Calculated properties

Calculations on Cu deposition on the (111) face of Cu via thermal ALD half-cycles of Cu(acac)2 and H2O (doses: 10 Pa for 2 s then 100 Pa for 10 s, with 5 s purges, acac: acetylacetonate) with a mean-field microkinetic model on r2SCAN+rVV10//rev-vdW-DF2 (worse than guessing on published processes) (remark: this model missed its lab check; the precursor already loosens a ligand as it lands; the model has no sink for the precursor's carbon, so any that stays limits growth; saturation is unsure, as dense layers rebuild the surface; self-limited growth, with solid C favoured) yield a net growth per cycle (GPC) of Cu at 400 °C of 1.8 atoms/nm².
Calculations on thermal ALD of CuAl2 on Al-terminated θ-CuAl2(001) from Cu(P(CH3)3)(acac), then AlH3(N(CH3)3) (doses: 10 Pa for 2 s then 100 Pa for 10 s, with 5 s purges, acac: acetylacetonate) with a mean-field microkinetic model on rev-vdW-DF2 (worse than guessing on published processes) (remark: this model missed its lab check; the precursor already loosens a ligand as it lands; the model has no sink for the precursor's carbon, so any that stays limits growth; saturation is unsure, as dense layers rebuild the surface; the cycles deposit an excess of the co-reactant's metal, with solid Al2O3 favoured; the co-reactant alone keeps depositing its own metal) yield a net growth per cycle (GPC) of Cu at 200 °C of 0.016 atoms/nm².